Simulation summary

Ga₄Al₂P₅As [Pmm2] by PET-MAD-S 1.6 (machine-learned potential) → volume 20.7 Å³ per atom
Ba₃HfZr₂O₉ [Cmmm], biaxially strained by -3% in the (001) plane by PBEsol (remark: doubtful) → hole mass (harmonic mean over directions) 1.157 m_e
TaOS [Cmmm] by PBE → density of states within about 0.2 eV of the Fermi level 0.502 states/eV per atom, shear modulus (Hill average) 82.29 GPa, Young's modulus (Hill average) 212.5 GPa
Li₂TiWO₆ [R3] by vdW-DF-cx → formation energy -2.69 eV per atom